{"compound": "film of P6₃mc CdSe(101̄0) on Fm3̄m MgSe(100)", "method": "r2SCAN+rVV10", "work of separation [J/m²]": 0.53, "shortest distance across [Å]": 2.67, "interface dipole [eV]": 0.71}
{"compound": "film of Pbam Y₄C₅(010) on Pnma SrY₂O₄(100)", "method": "r2SCAN+rVV10", "remark": "this method failed a lab check: work of separation", "work of separation [J/m²]": 0.99}